r2SCAN meta-GGA predicts that LaAu4In2 (I4/mmm) has a magnitude of CQ(Au) of 29.1 MHz and a highest zero-field quadrupole resonance frequency of the Au nuclei of 14.6 MHz.
r2SCAN with HSE06 band edges gives Pb on Bi's site in BiPO4 (P21/m) (in the growth that favours it most) a formation energy with the Fermi level at midgap of -0.10 eV.
r2SCAN+rVV10 gives V3Sn(111) [Pm-3n] with a Co2Al9(101) [P2_1/c] overlayer (remark: the work of separation and contact potential missed their lab checks) a contact potential of 0.17 eV.
r2SCAN meta-GGA predicts that Na4PbGe2S6 (C2) has a phonon contribution to the Helmholtz free energy (T = 200 K) of 9 meV per atom.
r2SCAN + SOC gives TaCrGaC (P-3m1) a MAE/V of -2.59 MJ/m³ and a magnetocrystalline anisotropy (MCA) of -0.86 meV per magnetic atom.
r2SCAN meta-GGA predicts that the a-TiO2/GaSb insulator-semiconductor interface (remark: a learned potential made the glass; this method failed its lab check) has a gate insulator density ρ_ins of 3.211 g/cc and an ε∞ of the gate dielectric of 4.547.
r2SCAN+rVV10 gives KMgH3(100) [Pm-3m] with a PbTiO3(100) [Pm-3m] overlayer an interface separation energy of 1.65 J m⁻² and an interface dipole Δ of 1.96 eV.
r2SCAN meta-GGA gives BaPt2Cd4 (P42/mnm) a principal EFG component Vzz at the Pt site of 25.2 ×10²¹ V/m² and a Pt quadrupolar asymmetry parameter ηQ of 0.35.
r2SCAN + SOC predicts that 21H-SiC (P3m1) has an intrinsic σ/τ along the a axis at 900 K of 5.2e-05 ×10¹⁸ per Ω m s.
r2SCAN meta-GGA gives Ti2CrSi2 (P4/mbm) a mean spins by Hirshfeld partitioning (Cr) of 1.69 μB.
HSE06 + SOC predicts that CsCuZrSe3 (Cmcm) has a thermoelectric power of the undoped crystal parallel to the a axis at 600 K of -55 uV/K and a thermoelectric power of the undoped crystal parallel to the a axis at 900 K of -81 uV/K.
r2SCAN meta-GGA gives MgRhTeO6 (P-31c) a spin wave stiffness D of 333 meV Å² and an exchange stiffness of 1.3 pJ/m.
r2SCAN + SOC predicts that Sc2NbMn5B2 (P4/mbm) has a local orbital moment on Sc for spin quantisation along the c axis of 0.003 Bohr magnetons and a Sc orbital moment for magnetization along the a axis of 0.001 Bohr magnetons.
r2SCAN meta-GGA gives Ba2Pd6PtSi (C2/m) a principal EFG component Vzz at the Pt site of -22.0 ×10²¹ V/m² and a Pt quadrupolar asymmetry parameter ηQ of 0.07.
r2SCAN+rVV10 predicts that TiAl(101) on an YAlO3(010) substrate (remark: this method failed a lab check: a work of adhesion's change between two substrates) has a work of interfacial separation per unit area of 1.20 J m⁻², an adhesion work (no more than twice the surface energy of the metal) of 1.20 J m⁻² and a Young–Dupré contact angle of 115 degrees.
r2SCAN meta-GGA gives the 197Au Mössbauer spectrum of Cu4Au2Al (I4/mmm) a QS(Au) of 1.92 mm/s, a principal EFG component Vzz at the Au site of 17.7 ×10²¹ V/m² and an Au quadrupolar asymmetry parameter ηQ of 0.34.
HSE06 + SOC gives mobile holes (h⁺) in Ag2HgSnSe2S2 (Fmm2) a peak relaxation-time-normalized power factor at 300 K of 16 ×10¹⁰ W/(m K² s), a peak relaxation-time-normalized power factor at 600 K of 42 ×10¹⁰ W/(m K² s) and a peak relaxation-time-normalized power factor at 900 K of 66 ×10¹⁰ W/(m K² s).
r2SCAN meta-GGA predicts that Rb2Mg3HgF12 (R-3m) has a principal EFG component Vzz at the Hg site of 10.7 ×10²¹ V/m², a Hg quadrupolar asymmetry parameter ηQ of 0.00, a magnitude of CQ(Hg) of 100 MHz and a highest zero-field quadrupole resonance frequency of the Hg nuclei of 50.0 MHz.
r2SCAN meta-GGA predicts that Nb3AuN (Cmcm) has a principal EFG component Vzz at the Au site of 30.6 ×10²¹ V/m², an Au quadrupolar asymmetry parameter ηQ of 0.45, a magnitude of CQ(Au) of 404 MHz and a highest zero-field quadrupole resonance frequency of the Au nuclei of 209 MHz.
r2SCAN + SOC gives alpha-V2O5 (Pmmn) an intrinsic σ/τ along the a axis at 900 K of 3.7e-05 ×10¹⁸ per Ω m s and an intrinsic c-axis conductivity per unit relaxation time (σc/τ) at T = 900 K of 5.1e-05 ×10¹⁸ per Ω m s.
revPBE gives ZrCl3 (P6_3/mcm) (remark: it relaxed far from the starting structure) a calculated band-gap energy of 0.00 eV.
GW (G0W0 from r2SCAN) gives LaMg2H7 (P4_12_12) a calculated lowest direct bandgap of 4.45 eV, a calculated fundamental gap including spin–orbit effects of 4.12 eV and a calculated Eg^dir (with SOC) of 4.44 eV.
HSE06 + SOC gives CuAu-type CuInSe2 an intrinsic Seebeck coefficient at 600 K of -402 uV/K and an intrinsic Seebeck coefficient at 900 K of -257 uV/K.
r2SCAN meta-GGA predicts that CrGeOS (P1) has a me* at 10° from c of 0.47 m_0, a me* (10° from [100]) of 1.1 m_0 and a me* at 3° from the (010) plane normal of 4.6 m_0.